r2SCAN run on PbMg3SeTe3 in P3m1 finished: reciprocal of the direction-averaged inverse hole effective mass = 0.817 mₑ